{"formula": "w-aluminium nitride", "case": "defect pair of substitutional Zr on the Al site and substitutional Si on the Al site (ZrAl–SiAl), charge 0, spin 1, about C1 symmetry, nucleus: Al with 4 N at 1.84 to 1.90 Å, 3.22 Å from the atom with the most spin", "xc": "PBEsol on HSE06 geometries", "remark": "the isotropic part lacks core polarization", "²⁷Al Fermi contact coupling A_iso [MHz]": 11.5, "axial part b of the aluminum-27 hyperfine interaction (A∥ = A_iso + 2b) [MHz]": 0.71}
{"formula": "corundum (aluminium oxide)", "case": "defect pair of substitutional Zn on the Al site and substitutional Ga on the Al site (ZnAl–GaAl), charge 0, spin 1/2, about C1 symmetry, nucleus: Al with 6 O at 1.83 to 1.98 Å, 1.88 Å from the atom with the most spin", "xc": "PBEsol on HSE06 geometries", "remark": "HSE06, which gave the structure, may spread the hole too far; the isotropic part lacks core polarization", "²⁷Al Fermi contact coupling A_iso [MHz]": -13.3, "axial part b of the aluminum-27 hyperfine interaction (A∥ = A_iso + 2b) [MHz]": 0.81}